Q: What does DD-r²SCAN give for F on O's site in alpha-Al2O3 (R-3c) (net spin 0 μB at charge +1 and 1 μB at charge 0) (remark: one charge is never the lowest (negative U))?
A: The mass-weighted displacement ΔQ between the charge states (+1/0) is 2.72 amu^½ Å and the largest displacement of an atom between the charge states (+1/0) is 0.48 Å.